Simulation summary

crystal & space group & functional & rms displacement at 298 K (O, a) [Å] & rms displacement at 298 K (O, b) [Å] & rms displacement at 298 K (O, c) [Å] \\
\hline
monoclinic La5Nb2O12 & C2/m & DFT (r2SCAN) & 0.085 & 0.084 & 0.086 \\